Simulation summary

Compound & Symmetry & Case & Theory & Result \\
\hline
S2Se2SnZr & Pmn2_1, No. 31 & nanosheet, 1 layer & rVV10 & E_f -0.82 eV atom⁻¹ \\
MoTa2 & P-3m1, No. 164 & neutral antisite tantalum on the molybdenum sublattice (Ta_Mo), 36-atom cell & r2SCAN meta-GGA & electronic DOS in a window of about ±0.4 eV centered on the Fermi energy 0.959 states/eV per atom \\
GeHfMo & Pnma, No. 62 & - & r2SCAN meta-GGA & lattice constant a 6.979 Å; cell length b 3.525 Å; cell length c 8.312 Å; ρ_calc 11.27 g/cm^3; mean nearest-neighbour (NN) spacing 2.623 Å; average distance from Mo to its 6 nearest neighbors 2.661 Å \\
Ga4LaYZn4 & Cmmm, No. 65 & - & AM05 & electronic DOS in a window of about ±0.4 eV centered on the Fermi energy 0.313 states/eV per atom \\
PtS2Se2Ta & Cm, No. 8 & nanosheet, 3 layers & rVV10 & electronic DOS in a window of about ±0.2 eV centered on the Fermi energy 0.609 states/eV per atom \\
HfZrSbAs & P-3m1 & (11-20) surface, 3.9 Å film & HSE06 hybrid DFT & workfunction 4.57 eV \\
Au2Ca & Imma, No. 74 & neutral interstitial oxygen (O_i), 24-atom cell, Ca-rich & SevenNet-l3i5 (machine-learned potential) & ΔEf -2.03 eV \\
UReB3 & P63/mmc & Hf substituting for U, 1 in 6 & r²SCAN+SOC & electronic DOS in a window of about ±0.4 eV centered on the Fermi energy 0.508 states/eV per atom \\